Calculated properties

Calculations on zincblende ZnO with DFT-PBEsol yield a G_VRH of 39.54 GPa, an E_Hill of 108.8 GPa, a C11 of 170.9 GPa, a C12 of 132.8 GPa and a C44 of 64.18 GPa. Measurements on ZnO (P63mc) find a shear modulus of 44.3 GPa and a Young's modulus of 123.5 GPa (polycrystal, 298 K).
Calculations on PrSc3B4O12 [R32] with MACE-MPA-0+D3(BJ) (machine-learned potential) yield a G_VRH of 42.43 GPa, an E_Hill of 115.9 GPa, a C11 of 261.8 GPa, a C12 of 145.1 GPa, a C13 of 89.38 GPa and a C33 of 173.0 GPa.
With PET-OMat-S (machine-learned potential), we obtain for Ge₇C₅ [R3, No. 146] a G_VRH of 98.83 GPa, an E_Hill of 233.3 GPa, a C11 of 276.6 GPa, a C12 of 63.33 GPa, a C13 of 19.46 GPa and a C33 of 336.5 GPa.
With PET-OMat-S+D3(BJ) (machine-learned potential), we obtain for InGa₂P₃ [P6₃mc, No. 186] a G_VRH of 40.08 GPa, an E_Hill of 102.0 GPa, a C11 of 130.0 GPa, a C12 of 52.66 GPa, a C13 of 36.78 GPa and a C33 of 163.3 GPa.